Calculated properties

According to DFT-PBE, the (001) Hf₂TiN₃ surface [Immm, #71] (14.2 Å thick film) has a surface energy of 2.7 J/m2.